Computed values

4H-SiC (P6₃mc), Ni-for-Si substitution (Ni_Si), 4H polytype, charge +1, spin 1/2, on the hexagonal site of Si, about Cs symmetry, nucleus: C with 3 Si at 1.87 to 1.88 Å and 1 Ni at 1.94 Å, 1.94 Å from the atom with the most spin | PBEsol on HSE06 geometries | A_iso(¹³C): 51.3 MHz | ¹³C anisotropic hyperfine parameter b (A∥ = a + 2b): 21.2 MHz | Voronoi spin population of the atom: 0.225 electrons
diamond (C), lattice vacancy (V_C), charge +1, spin 1/2, about C2v symmetry, nucleus: C with 4 C at 1.53 to 1.55 Å, 2.42 Å from the atom with the most spin, mean of 2 alike | r2SCAN on HSE06 geometries (remark: in a test radical the isotropic part was over 25% off the all-electron value) | A_iso(¹³C): 29.6 MHz | ¹³C anisotropic hyperfine parameter b (A∥ = a + 2b): 4.35 MHz